DFT results

crystal; space group; system; theory; mean atomic volume [Å³/atom]
CdHg3STe3; Amm2; +2% (001) biaxial strain; optPBE-vdW; 34.8
C10H6Cl2AuI4N2; P-1; -; HSE06+D3(BJ); 17.3